Computed values

| compound | symmetry | case | method | longitudinal sound speed in the polycrystalline material [km/s] | isotropic aggregate V_S [km/s] | θ_D from elastic constants [K] | observed |
|---|---|---|---|---|---|---|---|
| Cr2CoTl | Fm-3m | - | SevenNet-l3i5 (machine-learned potential) | 4.338 | 1.734 | 237.9 | - |
| MoNiSi | F-43m | using the NbNiSi cell parameters | MACE-MPA-0 (machine-learned potential) | 5.867 | 2.635 | 358.3 | - |
| ScN | Fm-3m | using the InN cell parameters | DFT (LDA) | 8.456 | 5.489 | 773.6 | unstrained ScN (Fm-3m): Debye temperature 721 K |
| rock-salt SnS | Fm-3m | - | DFT (PBE) | 4.408 | 2.503 | 283.9 | SnS (Pnma): longitudinal speed of sound 3715 m/s (ultrasonic pulse echo), transverse speed of sound 1701 m/s (ultrasonic pulse echo); SnS (phase not stated): Debye temperature 270 K (80 K) |